Calculated properties

1. O13P2Pb8 (space group C2/m): HSE06 calculated electronic band gap of a single layer 3.76 eV